Computed values

[HSE06 at r2SCAN's lattice] alpha-SnO [P4/nmm, tetragonal], H interstitial defect paired with an O vacancy (H_i–V_O), charge +1, Cs but nearly D2d symmetry (remark: the H fills the vacancy): average H–Sn bond length (3 bonds of the defect H, 72-site supercell, single k-point) = 2.322 angstrom